| compound | system | functional | remark | result |
|---|---|---|---|---|
| polar orthorhombic Hf0.5Zr0.5O2(001) thin film (space group Pca2_1) with silicon-terminated CoSi2(001) top and bottom electrodes shorted together | 8 cation planes thick, ordered alloy, fluorite-type CoSi2 strained to fit the film, abrupt single-domain model, polarization counted from cubic fluorite, with 1 O added for each outermost cation at its top interface, polarized away from the top interface | r2SCAN+rVV10 | the same calculation in HSE06 missed its lab check; the electrode is strained by up to 5.1% | electron SBH at the interface on the tail side of the polarization vector 1.41 eV; electron Schottky barrier height with polarization pointing toward the interface 1.49 eV; hole SBH at the interface on the tail side of the polarization vector 3.17 eV; hole Schottky barrier height with polarization pointing toward the interface 3.09 eV |
| short-circuited Ru(0001)/Hf0.5Zr0.5O2(111)/Ru(0001) capacitor with a polar Pca2_1 film | 6 cation planes thick, ordered alloy, hcp Ru strained to fit the film, abrupt single-domain model, polarization counted from cubic fluorite, with Mg in place of all the outermost cations and 1 O removed for each outermost cation at its top interface, polarized away from the top interface | TASK on r2SCAN+rVV10 geometries | the same calculation in HSE06 missed its lab check | electron SBH at the interface on the tail side of the polarization vector 3.32 eV; electron Schottky barrier height with polarization pointing toward the interface 2.33 eV; hole SBH at the interface on the tail side of the polarization vector 1.98 eV; hole Schottky barrier height with polarization pointing toward the interface 2.97 eV |
| shorted capacitor of tetragonal (P42/nmc) Hf0.5Zr0.5O2 (100) between O-ended RuO2(100) electrodes | 8 cation planes thick, ordered alloy, clamped to the polar phase's lattice, pseudocubic indices, fourfold axis in the plane along the polar phase's long axis, rutile RuO2 strained to fit the film, abrupt single-domain model | r2SCAN+rVV10 | the same calculation in HSE06 missed its lab check; an electrode reconstructed | mean of the top- and bottom-electrode barrier heights for electrons 2.93 eV; valence band offset to the electrode Fermi level, averaged over both interfaces 1.87 eV |
| TaN/o-Hf0.5Zr0.5O2/TaN stack in short circuit ((001)-oriented Pca2_1 film, Ta-terminated (111) electrodes) | 8-cation-plane film, ordered alloy, TaN (rock salt) strained in-plane to the film, abrupt interfaces, single domain, P referenced to cubic fluorite, top interface short of 1/2 O per outermost cation, P pointing toward the top interface | TASK on r2SCAN+rVV10 geometries | the same calculation in HSE06 missed its lab check; an electrode reconstructed | electron SBH at the interface on the tail side of the polarization vector 1.23 eV; electron Schottky barrier height with polarization pointing toward the interface 0.71 eV; hole SBH at the interface on the tail side of the polarization vector 4.10 eV; hole Schottky barrier height with polarization pointing toward the interface 4.62 eV |
| short-circuited W(110)/Hf0.5Zr0.5O2(001)/W(110) capacitor with a polar Pca2_1 film | 8-cation-plane ordered alloy film, W (bcc) strained to match, abrupt contacts, up-polarized single-domain state, P vs. cubic fluorite, top contact with 1/2 added F per terminal cation | RPBE on r2SCAN+rVV10 geometries | the same calculation in HSE06 missed its lab check | electron Schottky barrier height with polarization pointing toward the interface 1.95 eV |
| a shorted capacitor of monoclinic (P21/c) ZrO2 (001) between Pt(110) electrodes | 8 cation planes thick, clamped to the polar phase's lattice, twofold axis a along the polar phase's long axis, fcc Pt strained to fit the film, abrupt single-domain model | RPBE on r2SCAN+rVV10 geometries | the same calculation in HSE06 missed its lab check; the electrode is strained by up to 5.3%; an electrode reconstructed | mean of the top- and bottom-electrode barrier heights for electrons 1.54 eV; valence band offset to the electrode Fermi level, averaged over both interfaces 2.22 eV |
| short-circuited TiN(111)/Al0.67Sc0.33N(0001)/TiN(111) capacitor with a wurtzite film and Ti-terminated electrodes | film 8 cation planes thick, ordered alloy, zigzag chains of the rarer cation, NaCl-structure TiN coherently strained to the film, abrupt single-domain model, Ta-substituted first metal plane of the top electrode, P away from the top interface | PBEsol on r2SCAN+rVV10 geometries | the same calculation in HSE06 missed its lab check; the electrode is strained by up to 5.6%; an electrode reconstructed | electron SBH at the interface on the tail side of the polarization vector 0.52 eV; electron Schottky barrier height with polarization pointing toward the interface 1.44 eV; hole SBH at the interface on the tail side of the polarization vector 2.38 eV; hole Schottky barrier height with polarization pointing toward the interface 1.46 eV |
| TiN/o-HfO2/TiN stack in short circuit ((001)-oriented Pca2_1 film, Ti-terminated (111) electrodes) | 8 cation planes thick, rock-salt TiN strained to fit the film, abrupt single-domain model, polarization counted from cubic fluorite, with 1/2 O removed and 1/2 N added for each outermost cation at its top interface, polarized away from the top interface | RPBE on r2SCAN+rVV10 geometries | the same calculation in HSE06 missed its lab check | electron SBH at the interface on the tail side of the polarization vector 1.46 eV; electron Schottky barrier height with polarization pointing toward the interface 1.20 eV; hole SBH at the interface on the tail side of the polarization vector 3.10 eV; hole Schottky barrier height with polarization pointing toward the interface 3.36 eV |
| short-circuited Ni(110)/Hf0.5Zr0.5O2(001)/Ni(110) capacitor with a polar Pca2_1 film | single-domain ordered-alloy film of 8 cation layers, abrupt interfaces, fcc-Ni coherently strained to the film, cubic fluorite as the polarization reference | PBEsol with a finer k-mesh on r2SCAN+rVV10 geometries | the same calculation in HSE06 missed its lab check | electron Schottky barrier height with polarization pointing toward the interface 2.41 eV; hole Schottky barrier height with polarization pointing toward the interface 1.64 eV |
| wurtzite Al0.67Sc0.33N(0001) capacitor with short-circuited Mo(110) electrodes | 8 cation planes thick, ordered alloy with zigzag chains of the rarer cation, bcc Mo strained to fit the film, abrupt single-domain model, with 1 N removed and 1 O added for each outermost cation at its top interface, polarized away from the top interface | TASK on r2SCAN+rVV10 geometries | the same calculation in HSE06 missed its lab check | electron SBH at the interface on the tail side of the polarization vector 1.28 eV; electron Schottky barrier height with polarization pointing toward the interface 1.82 eV; hole SBH at the interface on the tail side of the polarization vector 2.77 eV; hole Schottky barrier height with polarization pointing toward the interface 2.23 eV |
| polar orthorhombic Hf0.5Zr0.5O2(111) thin film (space group Pca2_1) with iridium (111) top and bottom electrodes shorted together | 6 cation planes thick, ordered alloy, fcc Ir strained to fit the film, abrupt single-domain model, polarization counted from cubic fluorite, with 1 O removed for each outermost cation at its top interface, polarized away from the top interface | r2SCAN+rVV10 | the same calculation in HSE06 missed its lab check | electron SBH at the interface on the tail side of the polarization vector 1.62 eV; electron Schottky barrier height with polarization pointing toward the interface 2.19 eV; hole SBH at the interface on the tail side of the polarization vector 2.96 eV; hole Schottky barrier height with polarization pointing toward the interface 2.39 eV |
| short-circuited Ru(0001)/HfO2(111)/Ru(0001) capacitor with a polar Pca2_1 film | 6 cation planes thick, hcp Ru strained to fit the film, abrupt single-domain model, polarization counted from cubic fluorite, with 1/2 O removed and 1/2 F added for each outermost cation at its top interface, polarized away from the top interface | r2SCAN+rVV10 | the same calculation in HSE06 missed its lab check | electron SBH at the interface on the tail side of the polarization vector 1.87 eV; electron Schottky barrier height with polarization pointing toward the interface 2.35 eV; hole SBH at the interface on the tail side of the polarization vector 3.09 eV; hole Schottky barrier height with polarization pointing toward the interface 2.61 eV |
| short-circuited Ru(0001)/wurtzite Al0.67Sc0.33N(0001)/Ru(0001) capacitor | 8 cation planes thick, ordered alloy with zigzag chains of the rarer cation, hcp Ru strained to fit the film, abrupt single-domain model, with 1 N added for each outermost cation at its top interface, polarized away from the top interface | TASK on r2SCAN+rVV10 geometries | the same calculation in HSE06 missed its lab check | electron SBH at the interface on the tail side of the polarization vector 3.04 eV; electron Schottky barrier height with polarization pointing toward the interface 2.00 eV; hole SBH at the interface on the tail side of the polarization vector 0.70 eV; hole Schottky barrier height with polarization pointing toward the interface 1.74 eV |
| polar orthorhombic Hf0.5Zr0.5O2(111) thin film (space group Pca2_1) with platinum (111) top and bottom electrodes shorted together | 6 cation planes thick, ordered alloy, fcc Pt strained to fit the film, abrupt single-domain model, polarization counted from cubic fluorite, with 1 O added for each outermost cation at its top interface, polarized away from the top interface | LDA on r2SCAN+rVV10 geometries | the same calculation in HSE06 missed its lab check; an electrode reconstructed | electron SBH at the interface on the tail side of the polarization vector 2.63 eV; electron Schottky barrier height with polarization pointing toward the interface 2.05 eV; hole SBH at the interface on the tail side of the polarization vector 1.32 eV; hole Schottky barrier height with polarization pointing toward the interface 1.90 eV |
| TiN/o-Hf0.5Zr0.5O2/TiN stack in short circuit ((001)-oriented Pca2_1 film, Ti-terminated (111) electrodes) | 8 cation planes thick, ordered alloy, rock-salt TiN strained to fit the film, single domain, polarization counted from cubic fluorite, with Ge in place of all the outermost cations at its top interface, polarized away from the top interface | PBEsol on r2SCAN+rVV10 geometries | the same calculation in HSE06 missed its lab check; an interface reacted; the film became distorted at an interface | electron SBH at the interface on the tail side of the polarization vector 2.09 eV; electron Schottky barrier height with polarization pointing toward the interface 0.39 eV; hole SBH at the interface on the tail side of the polarization vector 1.98 eV; hole Schottky barrier height with polarization pointing toward the interface 3.68 eV |
| short-circuited Mo(110)/Hf0.5Zr0.5O2(001)/Mo(110) capacitor with a polar Pca2_1 film | 8 cation monolayers of ordered alloy strained +2% biaxially, misfit taken up by straining the bcc Mo, atomically abrupt interfaces, no domain walls, polarization referred to the cubic fluorite structure | PBEsol with a finer k-mesh on r2SCAN+rVV10 geometries | the same calculation in HSE06 missed its lab check | electron Schottky barrier height with polarization pointing toward the interface 1.37 eV |